DFT results

Ru5Rh (R32), (10-10) surface, 5.4 Å film / vdW-DF-C09 / density of states within about 0.2 eV of the Fermi level 1.602 states/eV per atom
Ga6PdNi3Ca (Amm2, #38) / DFT-r2SCAN / bulk modulus 117 GPa
Ga7AlSb8 (Amm2), Ge substituting for Ga (site 3 of 4), 1 in 14 / DFT-HSE06 (remark: doubtful: it includes the strain energy of another functional's geometry) / substitution energy 1.43 eV
Ni3Co4FeB4 (Amm2, #38), Ru_Co defect (next to 4 B, 2 Co and 9 Ni), sublattice concentration 1/12 / DFT-PBEsol (remark: doubtful) / substitution energy 0.72 eV
V2ZnMg2O8 (C2/m, #12) / DFT-PBEsol / longitudinal speed of sound in a polycrystal 7.081 km/s / transverse speed of sound in a polycrystal 3.834 km/s / elastic Debye temperature 573.3 K
Al9YCa2 (R-3m, #166) / DFT-r2SCAN / lattice constant a 5.574 Å / lattice constant c 26.62 Å
(11-20) Cu2UP2 surface (P-3m1, #164), film 3.8 angstroms in thickness / DFT (LDA) / density of states within about 0.2 eV of the Fermi level 1.600 states/eV per atom / spin polarisation near the Fermi level 95.94 % / largest spin moment on one atom 1.828 μB
FeRh5Pt4 (P4/mmm), (110) surface, 7.7 Å film / DFT-PBEsol (remark: not the ground state) / calculated band gap 0.00 eV
(100) NiCuSrP2 surface (I-4m2, #119), film 8.0 angstroms in thickness / DFT-r2SCAN / work function 3.47 eV
VMn2PO7 (Cm, #8) / r2SCAN+rVV10 / largest spin moment on one atom 4.190 μB
(010) In2ScN3 surface (Immm, #71), film 4.6 angstroms in thickness / DFT-r2SCAN / ionization potential 4.26 eV
SnF3 (Fm-3m), Al substituting for Sn (site 2 of 2), 1 in 8 / mBEEF (remark: doubtful: it includes the strain energy of another functional's geometry) / substitution energy -2.83 eV
(100) PtV7 surface (I4/mmm, #139), film 6.3 angstroms in thickness / DFT-r2SCAN / work function 4.77 eV
AuYMg2 (Cmcm, #63) / DFT (LDA) / density of states within about 0.2 eV of the Fermi level 0.632 states/eV per atom
Sn5SiGe6 (P1), Bi substituting for Sn (next to 3 Ge and 1 Sn), 1 in 10 / DFT-PBEsol / density of states within about 0.4 eV of the Fermi level 0.183 states/eV per atom
ZnRh4Hf5 (P4/mmm, #123), Zr_Hf defect (site 1 of 3), sublattice concentration 1/20 / r2SCAN+D3(BJ)+SOC (remark: doubtful: it includes the strain energy of another functional's geometry) / substitution energy 0.18 eV